- monoclinic Zn2Ca2AsPH2 (Cm): PBEsol calculated band gap 0.8 eV
- In2Au3Pd2, thin film exposing the (100) face, about 9 Å thick (on the ordered crystal's own axes), with Ag for the outermost Pd: PBEsol calculated band gap 0.0 eV
- tetragonal ordered Sr1.5Ca0.5Zn (P4mm), (110) slab, 5.4 Å film: r²SCAN calculated band gap 0.0 eV
- TaMo (P4/nmm), (100) surface, 9.6 Å film: vdW-DF3-opt1 calculated band gap 0.0 eV